We ran LDA on a (10-11)-oriented surface of Nb-V-Sn compound Nb4VSn2 (R-3m) (8.0 Å film) and found that its E_vac − EF is 3.73 eV.

We ran r²SCAN on the Sc4InC2S (11-20) surface (P-6m2) (6.7 Å film) and found that its E_vac − EF is 3.10 eV.

We ran LDA on a (001)-oriented surface of SrP2 (strontium phosphide) (P2_1/c) (11.9 Å film) (remark: doubtful: the cells may differ in a second way, such as a distortion that only some of them made, so their differences needn't come from the stated change) and found that its E_vac − EF is 4.05 eV.

We ran r²SCAN on a (11-20)-oriented surface of Ba-Ir-Pd-Ga compound BaIr2PdGa4 (R-3m) (6.4 Å film) and found that its E_vac − EF is 3.81 eV.

We ran SOGGA on a (111)-oriented surface of Pu-Rh compound PuRh3 (Pm-3m) (6.8 Å film) and found that its E_vac − EF is 3.90 eV.

When a slab cut parallel to the (100) plane of Zn-In-Al compound Zn2InAl2 (about 10 Å thick (on the ordered crystal's own axes), with Mg for the outermost In) is calculated with r²SCAN, the E_vac − EF is 4.40 eV.

We ran r2SCAN+rVV10 on the half-Heusler ZrNiGe (110) surface (6.2 Å film) and found that its E_vac − EF is 4.07 eV.

We ran TM on the Sc5CN4 (001) surface (I4/m) (4.5 Å film) and found that its E_vac − EF is 3.87 eV.

When a sheet of TiMoSe4 (C2/m) (2 layers) is calculated with r2SCAN+D3(BJ), the E_vac − EF is 5.83 eV.

We ran MS0 on a (110)-oriented surface of BaAg2Sb2 (barium silver antimonide) (P4/nmm) (9.5 Å film) and found that its E_vac − EF is 3.98 eV.

When a slab cut parallel to the (10-10) plane of Mn-Sn compound Mn3Sn (about 9 Å thick, with Pt for the outermost Sn) is calculated with HSE06 (remark: doubtful: the result may owe much to the strain of another method's geometry), the E_vac − EF is 4.39 eV.

When a (010)-oriented surface of Ti-W compound Ti4W (P2_1/m) (4.6 Å film) is calculated with HISS, the E_vac − EF is 4.54 eV.

When the (10-10) surface of La2Rh3Zn (P63/mmc) (9.6 Å film) is calculated with r2SCAN+SOC, the E_vac − EF is 2.80 eV.

We ran r2SCAN+rVV10 on a (010)-oriented surface of La-Co-Au compound La5CoAu2 (Pbam) (12.4 Å film) and found that its E_vac − EF is 2.73 eV.

We ran PBEsol on the (010) surface of Co2PtNi4 (Imm2) (7.0 Å film) and found that its E_vac − EF is 4.97 eV.

When a (001)-oriented surface of kullerudite (nickel diselenide) (5.4 Å film) is calculated with r²SCAN, the E_vac − EF is 4.92 eV.

We ran MGGAC on a (001)-oriented surface of V-Pt compound V2Pt (Fmmm) (11.7 Å film) and found that its E_vac − EF is 4.93 eV.

We ran r2SCAN+rVV10 on the (100) surface of LuAu3 (Pmmn) (7.4 Å film) and found that its E_vac − EF is 4.26 eV.

We ran TM on a (100) film of ZrS (about 9 Å thick, with O for the outermost S) and found that its E_vac − EF is 3.26 eV.

We ran r²SCAN on a (100)-oriented surface of Y-Zr-Bi compound YZrBi (P4/nmm) (10.8 Å film) and found that its E_vac − EF is 3.61 eV.

When a (100)-oriented surface of Ti-Rh compound Ti7Rh (Immm) (7.7 Å film) is calculated with vdW-DF2, the E_vac − EF is 3.06 eV.

We ran PBEsol on a (11-20)-oriented surface of HfTa2NbC4 (hafnium tantalum niobium carbide) (R3m) (4.8 Å film) and found that its E_vac − EF is 4.00 eV.

We ran PBEsol on the (101) surface of Sc5RhIn4 (P4/mmm) (12.5 Å film) and found that its E_vac − EF is 3.48 eV.

We ran HISS on the tantalum monoxide (110) surface (Pm-3m) (6.9 Å film) and found that its E_vac − EF is 3.21 eV.